Computed values

compound & functional & remark & log10 of the compensating charge concentration in cm⁻³ \\
\hline
GaAs with Be impurities at 10^18.8 cm⁻³, grown at 800 °C under conditions corresponding to 0.45 on a scale from anion-poor (0) to anion-rich (1) & our DFT code (r²SCAN) & an upper limit & 12 \\
Cu2O, doped with 10^17.1 cm⁻³ Na, grown at 1000 °C with anion share 0.62 & HSE06 defect energies in mass-action equilibrium & - & 14.81 \\
WS₂ with Sb impurities at 10^18.4 cm⁻³, grown at 650 °C under conditions corresponding to 0.3 on a scale from anion-poor (0) to anion-rich (1) & VASP (PBEsol with hybrid band edges) & an upper limit & 12 \\
MoS2 with 20% WS2, doped with 10^20.05 cm⁻³ Nb, grown at 1100 °C with anion share 0.9 & VASP (PBEsol with hybrid band edges) & an upper limit & 12 \\
Ge with 50% Si, doped with 10^18.7 cm⁻³ Ga, grown at 450 °C & VASP (PBEsol) & an upper limit & 12 \\
tantalum-doped WS₂ with a dopant concentration of 10^20.5 cm⁻³, annealed at 425 °C after growth at 950 °C, an anion share of 0.3 and a hydrogen partial pressure of 10^−3.5 bar & our DFT code (r²SCAN) & hydrogen from H2 or its compound with the anion, whichever gives it the lower chemical potential; an upper limit & 12 \\
SnO with Na impurities at 10^17.5 cm⁻³, grown at 450 °C under conditions corresponding to 1 on a scale from anion-poor (0) to anion-rich (1) & VASP (PBEsol) & an upper limit & 12 \\
B-doped diamond (C) with a dopant concentration of 10^19.4 cm⁻³, annealed at 600 °C after growth at 1700 °C and a hydrogen pressure of 10^−1 bar & VASP (PBEsol) & hydrogen from H2 or its compound with the anion, whichever gives it the lower chemical potential; an upper limit & 12 \\
WS₂–MoS₂ alloy (25% MoS₂) doped with Nb to 10^20.62 cm⁻³, grown at 1000 °C, anion share 1 and a hydrogen partial pressure of 10^−4 bar, with a post-growth anneal at 675 °C & our DFT code (r²SCAN) & hydrogen from H2 or its compound with the anion, whichever gives it the lower chemical potential; an upper limit & 12 \\
Ge:Ga ([Ga] = 10^20.47 cm⁻³) grown at 900 °C & our DFT code (r²SCAN) & an upper limit & 12 \\
silicon–germanium containing 5% germanium and 10^20.3 boron atoms/cm³, annealed at 300 °C following growth at 650 °C in a hydrogen ambient of 10^−1 bar & our DFT code (r²SCAN) & an upper limit & 12 \\
Si:Ga ([Ga] = 10^19.3 cm⁻³) grown at 950 °C & our DFT code (r²SCAN) & an upper limit & 12 \\
4H-SiC, doped with 10^17.8 cm⁻³ Al, grown at 1200 °C with anion share 1 and 10^−1 bar of hydrogen, annealed at 1200 °C & our DFT code (r²SCAN) & hydrogen from H2 or its compound with the anion, whichever gives it the lower chemical potential; an upper limit & 12 \\
WSe2 with 30% WS2, doped with 10^20.7 cm⁻³ Nb, grown at 650 °C with anion share 0.7 & our DFT code (r²SCAN) & an upper limit & 12 \\
ZnTe with Li impurities at 10^16.7 cm⁻³, grown at 420 °C under conditions corresponding to 0.6 on a scale from anion-poor (0) to anion-rich (1) & our DFT code (r²SCAN) & an upper limit & 12 \\
SnSe, doped with 10^18.8 cm⁻³ Na, grown at 300 °C with anion share 1 & our DFT code (r²SCAN) & an upper limit & 12 \\
InP, doped with 10^16.72 cm⁻³ Zn, grown at 850 °C with anion share 0.48 & HSE (33% exact exchange) defect energies in mass action & an upper limit & 12 \\
SnS with Li impurities at 10^18.7 cm⁻³, grown at 300 °C under conditions corresponding to 0.9 on a scale from anion-poor (0) to anion-rich (1) & VASP (PBEsol) & an upper limit & 12 \\
c-BN:Be ([Be] = 10^18.55 cm⁻³, growth temperature 1700 °C, anion share 1) & our DFT code (r²SCAN) & an upper limit & 12 \\
GaAs with Mg impurities at 10^18.5 cm⁻³, grown at 600 °C under conditions corresponding to 0.5 on a scale from anion-poor (0) to anion-rich (1) & our DFT code (r²SCAN) & an upper limit & 12 \\
boron-doped silicon with a dopant concentration of 10^20 cm⁻³, grown at 900 °C under a hydrogen partial pressure of 10^−2.5 bar and subsequently annealed at 400 °C & our DFT code (r²SCAN) & an upper limit & 12 \\
phosphorus-doped CdTe containing 50 mol% ZnTe, with a dopant concentration of 10^17.3 cm⁻³, grown at 600 °C and anion share 0.1 & our DFT code (r²SCAN) & an upper limit & 12 \\
WS2 with 50% WSe2, doped with 10^20.66 cm⁻³ Nb, grown at 1000 °C with anion share 0.7 & VASP (PBEsol with hybrid band edges) & an upper limit & 12 \\
arsenic-doped CdTe containing 20 mol% ZnTe, with a dopant concentration of 10^17.6 cm⁻³, grown at 520 °C and anion share 0.2 & our DFT code (r²SCAN) & an upper limit & 12 \\